Computed values

Within r2SCAN+U, a CuLa$_3$O$_6$(11$\bar{1}$) slab (P2/m, no. 10) (remark: may be polar) is found to have a surface energy γ of 1.04 J m⁻².

AlSiCN (P3m1) was studied in PBEsol, where its formation enthalpy equals -0.83 eV per atom.

AlCr$_2$Si$_3$ (P4mm, no. 99) was studied in r²SCAN, where its elastic shear modulus equals 130 GPa and its modulus of elasticity in tension equals 316 GPa.

PdGeS$_3$ (C2/m, no. 12) was studied in HSE06, where its calculated bandgap equals 2.17 eV.

MnReV$_2$ (Fm$\bar{3}$m, no. 225) was studied in r2SCAN, with independent particles, where its film extinction coefficient at 365 nm equals 3.64 and its n$_{film}$(365 nm) equals 3.89.

a CdSi$_7$P$_2$(001) slab (I$\bar{4}$m2, no. 119) was studied in r²SCAN, where its VBM depth below vacuum equals 3.69 eV.

Within r²SCAN, BeCu$_2$GeS$_4$ (I$\bar{4}$2m, no. 121) is found to have a net magnetization of 0.00 Bohr magnetons per atom.

Within r²SCAN, Sc$_5$Se$_6$ (C2/m, no. 12) is found to have a 633 nm reflectivity contrast between light polarizations of 1 points, a mean interband contribution to Im ε between 800 and 2500 nm of 8.7, a volume-normalized absorption cross-section of a small spherical particle in water, averaged over λ = 700–1350 nm of 26.2 μm² per μm³ and a volume-normalized absorption cross-section of a small spherical particle in water, averaged over λ = 400–700 nm of 7.6 μm² per μm³.

Within r²SCAN, Mo$_5$SnO$_8$ (P2$_1$/c, no. 14) is found to have a net magnetization of 0.00 Bohr magnetons per atom.

Within r2SCAN+rVV10, for the best-conducting or the mean polarisation, InSb$_2$O$_6$ (P4$_2$/mnm, no. 136) is found to have an interband onset energy (interband ε₂ = 1, best-conducting or average polarisation) of 0.37 eV and a lowest plasmon resonance energy (max-conductivity or avg. polarization) of 1.48 eV.

Within r²SCAN, Hf$_4$Cr$_3$K$_2$Si$_3$O$_{24}$ (C2, no. 5) is found to have a net magnetization of 0.00 Bohr magnetons per atom.

Within r²SCAN, Co$_3$Te$_4$ (Fd$\bar{3}$m, no. 227) (remark: the magnetic order is undecided) is found to have a site magnetic moment (max.) of 1.84 μB, a saturation magnetic polarisation J$_s$ of 0.00 T and an absolute value of the spin polarization at E$_F$ of 0.00 %.

In$_2$SeS (R3m, no. 160) was studied in r²SCAN, where its calculated bandgap equals 1.11 eV.

an InNb$_8$Sb(11$\bar{2}$0) slab (R$\bar{3}$m, no. 166) was studied in r²SCAN, where its surface energy γ equals 1.91 J m⁻².

Sc$_2$LaBaTlS$_6$ (Cc, no. 9) was studied in r²SCAN, where its average volume per atom equals 24.8 A^3/atom.

Within r²SCAN, In$_2$PdIr (P4/mmm, no. 123) is found to have a formation enthalpy of -0.36 eV per atom.

K$_3$As$_4$OBr$_2$Cl$_4$F$_7$ (P1, no. 1) was studied in HSE06, where its static relative permittivity equals 9.8.

SnGeTeS (R3m, no. 160) was studied in HSE06+D3, where its average volume per atom equals 25.8 A^3/atom.

Within HSE06, Sn$_{17}$Ge$_6$ (I$\bar{4}$3m, no. 217) is found to have a calculated bandgap of 1.13 eV.

NaGeNbO$_5$ (P2$_1$/c, no. 14) was studied in r2SCAN+rVV10, where its bulk modulus K equals 84 GPa.

Within r²SCAN, La2Ti2SiO9 (C2/m) is found to have a formation enthalpy of -3.54 eV per atom.

InCsO (Fmmm, no. 69) was studied in r²SCAN, where its formation enthalpy equals -1.22 eV per atom.

Within DD-r2SCANH with spin-orbit coupling, NaVWO6 (Cc) is found to have a calculated bandgap of 4.07 eV.

Within r²SCAN, MgYLuS$_4$ (Imma, no. 74) is found to have a calculated minimum direct band gap of 2.29 eV.

Within r²SCAN, the (10-12) surface of TmBO3 (P-62c) is found to have a surface energy γ of 1.33 J m⁻².

VBe$_2$YN$_4$ (I$\bar{4}$2m, no. 121) was studied in r²SCAN, where its mass density equals 4.38 g/cm^3, its signed distance to the hull of all other phases (positive above) equals 163 meV per atom and its cohesive energy equals 5.61 eV per atom.

Within r2SCAN+rVV10, FeTe (I$\bar{4}$m2, no. 119) (remark: the magnetic order is undecided) is found to have a site magnetic moment (max.) of 3.24 μB and a saturation magnetic polarisation J$_s$ of 0.00 T. In the lab, FeTe (P4/nmm) shows an ordered moment of 2 μB (for Fe).

Na2TaNbO4 (Pmma) was studied in HSE06, where its calculated bandgap equals 2.30 eV.

Within r²SCAN, the (001) surface of KBa2PbTi2Nb2O12 (P-4m2) is found to have a surface energy γ of 1.02 J m⁻².

Within r2SCAN, intrinsic part, bands filled at 300 K, NbTa$_3$Te$_8$ (P$\bar{3}$m1, no. 164) (remark: without its moments) is found to have a σ$_{SH}$ (r2SCAN) of -233 ħ/e S/cm and an unconventional spin Hall conductivity (r²SCAN, spin polarisation along the spin flow) of 179 ħ/e S/cm.

Within r²SCAN, Mg$_3$Cs$_4$Br$_4$Cl$_6$ (I4/mmm, no. 139) is found to have an average volume per atom of 30.2 A^3/atom.

Within r²SCAN, hcp Hf (P6$_3$/mmc, no. 194) is found to have a bulk modulus K of 111 GPa. Measurements on it find a bulk modulus of 109 GPa (300 K).